First-principles data

We ran PBEsol + transition-state theory with r²SCAN vibrations on Al3Hf (I4/mmm) (0.2 at.% excess Hf, D022 structure) (remark: the same calculation in r2SCAN missed its lab check on diffusion in compounds; a lower path may exist) and found that its local Arrhenius slope −kB ∂ln D/∂(1/T) at 300 °C for net-transport, non-tracer D of Hf along c is 3.31 eV, its base-10 logarithm of the net-transport diffusion coefficient of hafnium along [001], as distinct from its tracer value, in cm²/s at 100 °C is -47.6, its base-10 logarithm of the net-transport diffusion coefficient of hafnium along [001], as distinct from its tracer value, in cm²/s at 300 °C is -32.0 and its base-10 logarithm of the net-transport diffusion coefficient of hafnium along [001], as distinct from its tracer value, in cm²/s at 400 °C is -27.7.